1. Nb/H-terminated diamond (111): r²SCAN with HSE06 band edges (remark: this method failed its lab check) electron barrier 4.75 eV, hole barrier 0.55 eV
2. AlF3 (01-12)/CoF2 (100) heterostructure: r²SCAN+rVV10 with HSE06 band edges valence offset (film less substrate) -3.52 eV, conduction offset (film less substrate) 2.26 eV
3. SrTiO3/LaGaO3 heterojunction grown on LaGaO3(001): a dielectric-dependent hybrid + spin-orbit coupling hole barrier from the first layer into the second 0.342 eV, calculated first layer's gap 3.459 eV, calculated second layer's gap 5.822 eV
4. Ta2O5 (100) covered by Ir (001): r²SCAN+rVV10 (remark: this method failed a lab check: a work of adhesion's change between two substrates) work of separation 1.68 J/m², work of adhesion (at most twice the metal's surface energy) 1.68 J/m², contact angle 122 degrees
5. Ge with an amorphous Ti0.5Y0.5O1.07N0.46 overlayer: dielectric-dependent PBE0 (remark: a learned potential made the glass; this method failed its lab check) calculated insulator gap 4.011 eV
6. InP/In0.75Al0.25As0.75P0.25 heterojunction grown on InP(001): HSE06 + spin-orbit coupling electron barrier from the first layer into the second -0.011 eV, hole barrier from the first layer into the second -0.257 eV, calculated first layer's gap 1.384 eV, calculated second layer's gap 1.116 eV
7. Fm-3m KF(100) on Cc Ga2Se3(010): r²SCAN+rVV10 with HSE06 band edges valence offset (film less substrate) -3.56 eV, conduction offset (film less substrate) 2.79 eV
8. DyNiSb (110)/Sr2PdO3 (001) heterostructure: r²SCAN+rVV10 with HSE06 band edges (remark: 4f levels left out) valence offset (film less substrate) 1.57 eV, conduction offset (film less substrate) -0.03 eV